Simulation summary

## tin monocarbide [P4₂/mnm], +1% axial strain along [001] at fixed cross-section
DFT (r2SCAN) results
remark: doubtful
static k value: 12.7

## Cs₂MgTiTe₄ [I4̄2m]
DFT (r2SCAN) results
static k value: 8.2

## ordered Mg₀.₅Hg₀.₅Se [R3̄m]
SG4 results
remark: doubtful
static k value: 9.8

## CsClF₆ [R3̄]
DFT (r2SCAN) results
static k value: 8.5

## LaLu₃Se₄F₄ [Imm2]
DFT (PBEsol) results
static k value: 14.0

## RaSrS₂ [R3̄m]
DFT (r2SCAN) results
static k value: 12.0

## Ba₃In₂O₆ [I4/mmm], +2% (110) biaxial strain
DFT (PBEsol) results
static k value: 35.0

## pyrite-type SiN₂, -2.4% (001) biaxial strain
DFT (PBEsol) results
static k value: 10.6

## LuFCl₂ [C2/c], external pressure of 16 GPa
DFT (PBEsol) results
static k value: 8.9

## hexagonal delafossite ScCuO₂
DFT (PBEsol) results
static k value: 13.5

## BeGaAlSe₄ [I4̄]
DFT (r2SCAN) results
static k value: 8.8

## ordered In₀.₆Al₀.₄N [Imm2]
DFT (PBEsol) results
remark: doubtful
static k value: 11.6

## MgZn₄S₃Te₂ [Imm2], +2% axial strain along [100] at fixed cross-section
DFT (PBEsol) results
remark: doubtful
static k value: 10.2

## K₂TlAsI₆ [R3]
DFT (PBEsol) results
remark: doubtful
static k value: 20.4

## RbKCaH₄ [I4mm], shear strain of +3.6% between the [001] and [100] directions
DFT (r2SCAN) results
static k value: 10.8

## LuO₂ [C2/m]
DFT (r2SCAN) results
static k value: 10.6

## strontium metavanadate [C2/m]
r²SCAN+D3(BJ)-ATM results
static k value: 22.6

## Mg₄GeSe₅ [I4/m]
DFT (PBEsol) results
static k value: 50.1

## Rb₂LiIrBr₆ [P3̄m1], +2.4% (112̄0) biaxial strain
DFT (r2SCAN) results
static k value: 7.7

## Cd₃STe₂ [Imm2]
DFT (r2SCAN) results
remark: doubtful
static k value: 10.6

## NaRa₂O₆Cl [Fm3̄m]
DFT (PBEsol) results
remark: doubtful
static k value: 13.3

## YTeF [P6₃mc], at the lattice parameters of YSeF
DFT (r2SCAN) results
static k value: 11.6

## YAgTeSe [Cmm2]
r²SCAN+D3(BJ)-ATM results
remark: doubtful
static k value: 18.0

## PbTiO3 [P21/m], +3% biaxial strain in the (100) plane, other dimensions held
DFT (r2SCAN) results
static k value: 32.0
measured: unstrained PbTiO3 (phase not stated): static permittivity = 200 (approximate, ceramic with PbTiO3 main phase)